First-principles data

ordered Hf0.25Zr0.75CoPdIn [P-43m], on the lattice of HfZr3Co4Ni4In4 by LDA => magnetic moment 0.1 Bohr magnetons per atom